Calculated properties

Calculations on Y3Cu3Sb4 (I-43d) with r²SCAN yield a bulk modulus of 82 GPa. Calculations on Pd8GeTe2 (R-3c, rhombohedral) (no spin) with r²SCAN yield a volume of 16 Å³/atom. With r²SCAN, we obtain for the (010) wurtz-stannite Li2CdGeO4 surface a surface energy of 0.5 J/m2. With HSE, we obtain for Ca6MnO8 (Fm-3m, cubic) a computed least direct gap of 3.87 eV. Calculations on Ho2O2Se (P-3m1) with HSE (remark: 4f moments left out) yield a net moment of 0.0 μB/atom. Calculations on Cu2SiS3 (P21/c) with r²SCAN yield an energy of formation of -0.5 eV/atom. Calculations on Hf2InN (P63/mmc, hexagonal) with r²SCAN yield a free path beyond which half of the heat is carried at 300 K by the Boltzmann equation in r2SCAN of 41.0 nm, a share of the heat-carrying phonons' scattering that is by four-phonon collisions at 300 K by the Boltzmann equation in r2SCAN of 12.7 % and a rise in the lattice thermal conductivity in r2SCAN at 300 K with one isotope of each element of 5.85 %. Calculations on Ag2HgSiSe2S2 (C2, monoclinic) with r2SCANh yield an energy of formation of -0.4 eV/atom. Calculations on Sc4C3 (I-43d, cubic) with Boltzmann equation in the hybrid HSE06 yield a ratio of the best direction's lattice thermal conductivity to the worst's at 300 K by the Boltzmann equation in HSE06 of 1.00, a lattice thermal conductivity in its worst direction at 300 K by the Boltzmann equation in HSE06 of 11.79 W/(m K), a mean width of the phonons, as a share of their frequency, in HSE06 at 300 K of 1.0 % and a mean lattice thermal conductivity at 300 K by the Boltzmann equation in HSE06 of 11.79 W/(m K). With r2SCAN, without spin-orbit coupling, over all directions, we obtain for Pb2MgO5 (Cmcm, orthorhombic) a mean electron mass of 0.23 m_e. Calculations on ZrPd6Zn (P4/mmm, tetragonal) with Meep, on r2SCAN yield a wire-grid extinction ratio at 248 nm of 22.3 dB and a wire-grid transmittance at 248 nm of 46 %. With r²SCAN, we obtain for ordered Hf0.5Ti0.5Pd3 (P63/mmc, hexagonal) an energy of formation of -0.8 eV/atom.